{"compound": "TiN(111)/o-Hf0.5Zr0.5O2/TiN(111) capacitor", "system": "Al on Zr's site (2.8 Å into the orthorhombic Hf0.5Zr0.5O2 from the electrode's outer plane that the polarization points towards; nearest its centre are Al at 0.0 Å, O at 1.8 Å and O at 1.9 Å) in a stack", "method": "PBEsol on r2SCAN geometries", "remark": "atoms' shifts narrowly missed their lab check; one small model of the interface; the stack's own moments are left out", "initial-state O 1s binding-energy shift caused by the defect (one atom 1.8 Å from the defect's centre) [eV]": -0.28, "initial-state O 1s binding-energy shift caused by the defect (one atom 1.9 Å from the defect's centre, the lower in value of 2 sorts there) [eV]": -0.27, "initial-state O 1s binding-energy shift caused by the defect (one atom 1.9 Å from the defect's centre, the higher in value of 2 sorts there) [eV]": -0.12, "initial-state O 1s binding-energy shift caused by the defect (one atom 2.6 Å from the defect's centre) [eV]": -0.26, "initial-state O 1s binding-energy shift caused by the defect (one atom 2.8 Å from the defect's centre) [eV]": -0.59, "initial-state Ti 2p binding-energy shift caused by the defect (one atom 2.9 Å from the defect's centre) [eV]": 0.24}
{"compound": "amorphous Al2O3 on amorphous In3GaZn2O8", "system": "O vacancy with added N (charge +1; 7.0 Å into the amorphous In3GaZn2O8 from the interface; nearest its centre are N at 0.0 Å, O at 1.5 Å and In at 2.2 Å) in a stack", "method": "PBEsol on HSE06 geometries", "remark": "atoms' shifts narrowly missed their lab check; one small model of the interface; includes a wider rearrangement of the stack", "initial-state O 1s binding-energy shift caused by the defect (one atom 3.4 Å from the defect's centre, the 3rd highest in value of 3 sorts there) [eV]": 0.12, "initial-state O 1s binding-energy shift caused by the defect (one atom 3.4 Å from the defect's centre, the 2nd highest in value of 3 sorts there) [eV]": 0.32, "initial-state O 1s binding-energy shift caused by the defect (one atom 3.4 Å from the defect's centre, the highest in value of 3 sorts there) [eV]": 0.44}
{"compound": "Si4O5N2 on Si(001)", "system": "Si dangling bond (backed by two N and one O) with added Cl (charge 0; 2.3 Å into the amorphous Si4O5N2 from the interface; nearest its centre are Cl at 1.0 Å, Si at 1.0 Å and O at 2.0 Å) in a stack", "method": "PBEsol on HSE06 geometries", "remark": "atoms' shifts narrowly missed their lab check; one small model of the interface", "initial-state O 1s binding-energy shift caused by the defect (one atom 3.7 Å from the defect's centre) [eV]": -0.02, "initial-state Si 2p binding-energy shift caused by the defect (one atom 3.7 Å from the defect's centre) [eV]": 0.04, "initial-state Si 2p binding-energy shift caused by the defect (one atom 3.8 Å from the defect's centre) [eV]": 0.14, "initial-state N 1s binding-energy shift caused by the defect (one atom 4.0 Å from the defect's centre) [eV]": 0.08, "initial-state N 1s binding-energy shift caused by the defect (one atom 4.3 Å from the defect's centre) [eV]": 0.02}
{"compound": "Al2O3 on In0.5Ga0.5As(001) (As-term.)", "system": "interstitial H (charge +1; 0.3 Å into the amorphous Al2O3 from the interface; nearest its centre are H at 0.0 Å, O at 1.0 Å and H at 2.2 Å) in a stack", "method": "PBEsol on HSE06 geometries", "remark": "atoms' shifts narrowly missed their lab check; one small model of the interface; the alloy is an ordered stand-in; includes a wider rearrangement of the stack", "initial-state O 1s binding-energy shift caused by the defect (one atom 1.0 Å from the defect's centre) [eV]": 1.16, "initial-state Al 2p binding-energy shift caused by the defect (one atom 2.4 Å from the defect's centre) [eV]": 0.44, "initial-state As 3d binding-energy shift caused by the defect (one atom 2.4 Å from the defect's centre) [eV]": 0.21, "initial-state Al 2p binding-energy shift caused by the defect (one atom 2.5 Å from the defect's centre) [eV]": 0.14, "initial-state In 3d binding-energy shift caused by the defect (one atom 3.3 Å from the defect's centre) [eV]": 0.22, "initial-state O 1s binding-energy shift caused by the defect (one atom 3.3 Å from the defect's centre, the lower in value of 2 sorts there) [eV]": 0.29}
{"compound": "lanthanum-doped HfO2/SiO2 on (001) silicon", "system": "Si dangling bond (backed by two Si and one O) with added OH (charge 0; 0.7 Å into the amorphous SiO2 from the Si/SiO2 interface at the channel's lower face; nearest its centre are O at 0.5 Å, H at 1.0 Å and Si at 1.3 Å) in a stack", "method": "PBEsol on HSE06 geometries", "remark": "atoms' shifts narrowly missed their lab check; one small model of the interface", "initial-state O 1s binding-energy shift caused by the defect (mean over 2 atoms 4.5 Å from the defect's centre) [eV]": 0.01, "initial-state Si 2p binding-energy shift caused by the defect (one atom 4.6 Å from the defect's centre) [eV]": -0.03, "initial-state Si 2p binding-energy shift caused by the defect (one atom 4.7 Å from the defect's centre) [eV]": 0.04, "initial-state Si 2p binding-energy shift caused by the defect (one atom 4.8 Å from the defect's centre) [eV]": -0.01, "initial-state Si 2p binding-energy shift caused by the defect (one atom 4.9 Å from the defect's centre) [eV]": -0.02}
{"compound": "amorphous Al2O3 on bixbyite In2O3(001)", "system": "O vacancy (charge 0; 1.9 Å into the amorphous Al2O3 from the interface; nearest its centre are Al at 1.5 Å, Al at 1.8 Å and O at 2.2 Å) in a stack", "method": "PBEsol on HSE06 geometries", "remark": "atoms' shifts narrowly missed their lab check; one small model of the interface", "initial-state O 1s binding-energy shift caused by the defect (one atom 2.8 Å from the defect's centre, the higher in value of 2 sorts there) [eV]": 0.26, "initial-state O 1s binding-energy shift caused by the defect (one atom 2.9 Å from the defect's centre) [eV]": 0.51, "initial-state O 1s binding-energy shift caused by the defect (one atom 3.0 Å from the defect's centre) [eV]": -0.03, "initial-state Al 2p binding-energy shift caused by the defect (one atom 3.2 Å from the defect's centre) [eV]": 0.05, "initial-state O 1s binding-energy shift caused by the defect (one atom 3.2 Å from the defect's centre) [eV]": -0.34, "initial-state Al 2p binding-energy shift caused by the defect (one atom 3.3 Å from the defect's centre) [eV]": 0.28}
{"compound": "non-crystalline HfO2 layer over a non-crystalline InGaZnO4 underlayer", "system": "Ga vacancy with added 2 H (charge +2; spin moment 1 μB; 2.3 Å into the amorphous InGaZnO4 from the interface; nearest its centre are O at 1.7 Å, O at 2.0 Å and H at 2.3 Å) in a stack", "method": "PBEsol on HSE06 geometries", "remark": "atoms' shifts narrowly missed their lab check; one small model of the interface; includes a wider rearrangement of the stack; atoms move off their sites", "initial-state O 1s binding-energy shift caused by the defect (one atom 1.7 Å from the defect's centre) [eV]": 3.58, "initial-state O 1s binding-energy shift caused by the defect (one atom 2.0 Å from the defect's centre) [eV]": 3.73, "initial-state O 1s binding-energy shift caused by the defect (one atom 2.5 Å from the defect's centre) [eV]": 0.14, "initial-state In 3d binding-energy shift caused by the defect (one atom 2.7 Å from the defect's centre) [eV]": 0.45, "initial-state O 1s binding-energy shift caused by the defect (one atom 2.8 Å from the defect's centre) [eV]": 0.35, "initial-state O 1s binding-energy shift caused by the defect (one atom 2.9 Å from the defect's centre, the 3rd highest in value of 3 sorts there) [eV]": -0.23}
{"compound": "Al2O3/4H-SiC(0001) stack", "system": "O vacancy (charge -1; spin moment 1 μB; 1.8 Å into the amorphous Al2O3 from the interface at the C face (000-1) of 4H-SiC; nearest its centre are Al at 1.2 Å, Al at 1.8 Å and Al at 2.0 Å) in a stack", "method": "PBEsol on HSE06 geometries", "remark": "atoms' shifts narrowly missed their lab check; one small model of the interface", "initial-state O 1s binding-energy shift caused by the defect (one atom 3.3 Å from the defect's centre) [eV]": -0.93, "initial-state O 1s binding-energy shift caused by the defect (one atom 3.4 Å from the defect's centre, the lower in value of 2 sorts there) [eV]": -0.70, "initial-state O 1s binding-energy shift caused by the defect (one atom 3.4 Å from the defect's centre, the higher in value of 2 sorts there) [eV]": -0.33, "initial-state C 1s binding-energy shift caused by the defect (one atom 3.4 Å from the defect's centre, the lower in value of 2 sorts there) [eV]": -0.42, "initial-state C 1s binding-energy shift caused by the defect (one atom 3.4 Å from the defect's centre, the higher in value of 2 sorts there) [eV]": -0.30}
{"compound": "non-crystalline ZrO2 layer over a non-crystalline Al2O3 underlayer", "system": "O vacancy (charge -1; spin moment 1 μB; 0.1 Å into the amorphous Al2O3 from the interface; nearest its centre are Al at 1.7 Å, Zr at 2.0 Å and Zr at 2.2 Å) in a stack", "method": "PBEsol on HSE06 geometries", "remark": "atoms' shifts narrowly missed their lab check; one small model of the interface", "initial-state O 1s binding-energy shift caused by the defect (one atom 3.4 Å from the defect's centre, the higher in value of 2 sorts there) [eV]": -0.13, "initial-state Al 2p binding-energy shift caused by the defect (one atom 3.4 Å from the defect's centre) [eV]": -0.17, "initial-state O 1s binding-energy shift caused by the defect (one atom 3.5 Å from the defect's centre) [eV]": -0.13, "initial-state Zr 3d binding-energy shift caused by the defect (one atom 3.5 Å from the defect's centre) [eV]": -0.48}
{"compound": "SiO2-covered Si(001) (model #3)", "system": "Si vacancy (charge +1; spin moment 1 μB; 3.4 Å into the Si from the interface; nearest its centre are Si at 0.3 Å, Si at 2.2 Å and Si at 2.4 Å) in a stack", "method": "PBEsol on HSE06 geometries", "remark": "atoms' shifts narrowly missed their lab check; one small model of the interface; atoms move off their sites; the defect has rebonded away from its first site", "initial-state O 1s binding-energy shift caused by the defect (one atom 3.8 Å from the defect's centre) [eV]": 1.19, "initial-state Si 2p binding-energy shift caused by the defect (mean over 4 atoms 3.8 Å from the defect's centre) [eV]": 0.20, "initial-state O 1s binding-energy shift caused by the defect (one atom 3.9 Å from the defect's centre) [eV]": 0.44, "initial-state Si 2p binding-energy shift caused by the defect (one atom 3.9 Å from the defect's centre, the lower in value of 2 sorts there) [eV]": 0.20, "initial-state Si 2p binding-energy shift caused by the defect (one atom 3.9 Å from the defect's centre, the higher in value of 2 sorts there) [eV]": 0.34, "initial-state Si 2p binding-energy shift caused by the defect (one atom 4.0 Å from the defect's centre) [eV]": 0.16}
{"compound": "amorphous HfO2/monolayer MoS2 stack", "system": "O vacancy (charge 0; 4.2 Å into the amorphous HfO2 from the interface; nearest its centre are Hf at 2.0 Å, O at 2.1 Å and Hf at 2.1 Å) in a stack", "method": "PBEsol on HSE06+D3(BJ) geometries", "remark": "atoms' shifts narrowly missed their lab check; one small model of the interface", "initial-state O 1s binding-energy shift caused by the defect (one atom 3.3 Å from the defect's centre) [eV]": -0.13, "initial-state Hf 4f binding-energy shift caused by the defect (one atom 3.4 Å from the defect's centre) [eV]": -0.05, "initial-state O 1s binding-energy shift caused by the defect (one atom 3.6 Å from the defect's centre) [eV]": 0.06}
{"compound": "Ti3AlC(001)/m-HfO2(001)/Ti3AlC(001) stack", "system": "Ti vacancy (in the electrode's outer plane; nearest its centre are C at 2.1 Å, Al at 2.4 Å and Al at 2.6 Å) in a stack", "method": "PBEsol on r2SCAN geometries", "remark": "atoms' shifts narrowly missed their lab check; one small model of the interface; atoms move off their sites; the stack's own moments are left out", "initial-state O 1s binding-energy shift caused by the defect (one atom 3.9 Å from the defect's centre) [eV]": 0.20, "initial-state Ti 2p binding-energy shift caused by the defect (one atom 4.0 Å from the defect's centre) [eV]": -0.08, "initial-state Hf 4f binding-energy shift caused by the defect (one atom 4.1 Å from the defect's centre) [eV]": -0.24}
{"compound": "non-crystalline HfO2 layer over a non-crystalline In2O3 underlayer", "system": "interstitial H (charge +1; 2.1 Å into the amorphous In2O3 from the interface; nearest its centre are H at 0.0 Å, O at 1.0 Å and O at 2.0 Å) in a stack", "method": "PBEsol on HSE06 geometries", "remark": "atoms' shifts narrowly missed their lab check; one small model of the interface", "initial-state O 1s binding-energy shift caused by the defect (one atom 1.0 Å from the defect's centre) [eV]": 0.87, "initial-state O 1s binding-energy shift caused by the defect (one atom 2.0 Å from the defect's centre) [eV]": 0.03, "initial-state In 3d binding-energy shift caused by the defect (one atom 2.6 Å from the defect's centre) [eV]": 0.14, "initial-state In 3d binding-energy shift caused by the defect (one atom 2.7 Å from the defect's centre, the lower in value of 2 sorts there) [eV]": 0.26, "initial-state In 3d binding-energy shift caused by the defect (one atom 2.7 Å from the defect's centre, the higher in value of 2 sorts there) [eV]": 0.38, "initial-state O 1s binding-energy shift caused by the defect (one atom 2.7 Å from the defect's centre) [eV]": 0.11}
{"compound": "SiO2 on 4H-SiC(11-20)", "system": "O vacancy (charge 0; 2.0 Å into the amorphous SiO2 from the interface; nearest its centre are Si at 1.4 Å, Si at 1.6 Å and O at 2.1 Å) in a stack", "method": "PBEsol on HSE06 geometries", "remark": "atoms' shifts narrowly missed their lab check; one small model of the interface", "initial-state O 1s binding-energy shift caused by the defect (one atom 2.8 Å from the defect's centre) [eV]": -0.07, "initial-state C 1s binding-energy shift caused by the defect (one atom 2.8 Å from the defect's centre) [eV]": -0.15, "initial-state Si 2p binding-energy shift caused by the defect (one atom 3.3 Å from the defect's centre) [eV]": -0.05, "initial-state Si 2p binding-energy shift caused by the defect (one atom 3.4 Å from the defect's centre) [eV]": 0.03, "initial-state O 1s binding-energy shift caused by the defect (one atom 3.5 Å from the defect's centre) [eV]": 0.01, "initial-state Si 2p binding-energy shift caused by the defect (one atom 3.7 Å from the defect's centre) [eV]": -0.03}
{"compound": "non-crystalline HfO2 layer over a non-crystalline InGaZn4O7 underlayer", "system": "O vacancy (charge +2; 3.1 Å into the amorphous HfO2 from the interface; nearest its centre are O at 1.4 Å, Hf at 1.9 Å and O at 2.2 Å) in a stack", "method": "PBEsol on HSE06 geometries", "remark": "atoms' shifts narrowly missed their lab check; one small model of the interface; includes a wider rearrangement of the stack", "initial-state O 1s binding-energy shift caused by the defect (one atom 3.4 Å from the defect's centre, the lower in value of 2 sorts there) [eV]": 0.16, "initial-state O 1s binding-energy shift caused by the defect (one atom 3.4 Å from the defect's centre, the higher in value of 2 sorts there) [eV]": 0.24, "initial-state Zn 2p binding-energy shift caused by the defect (one atom 3.6 Å from the defect's centre) [eV]": 0.17, "initial-state Hf 4f binding-energy shift caused by the defect (one atom 3.7 Å from the defect's centre) [eV]": 0.91}
{"compound": "amorphous HfO2/monolayer WSe2 stack", "system": "interstitial H (charge +1; 6.7 Å into the amorphous HfO2 from the interface; nearest its centre are H at 0.0 Å, O at 1.0 Å and O at 1.7 Å) in a stack", "method": "PBEsol on HSE06+D3(BJ) geometries", "remark": "atoms' shifts narrowly missed their lab check; one small model of the interface; includes a wider rearrangement of the stack", "initial-state O 1s binding-energy shift caused by the defect (one atom 1.0 Å from the defect's centre) [eV]": 0.84, "initial-state O 1s binding-energy shift caused by the defect (one atom 1.7 Å from the defect's centre) [eV]": 0.44, "initial-state Hf 4f binding-energy shift caused by the defect (one atom 2.6 Å from the defect's centre) [eV]": 0.18, "initial-state O 1s binding-energy shift caused by the defect (one atom 2.7 Å from the defect's centre) [eV]": 0.31, "initial-state Hf 4f binding-energy shift caused by the defect (one atom 2.7 Å from the defect's centre, the lower in value of 2 sorts there) [eV]": 0.18, "initial-state Hf 4f binding-energy shift caused by the defect (one atom 2.7 Å from the defect's centre, the higher in value of 2 sorts there) [eV]": 0.38}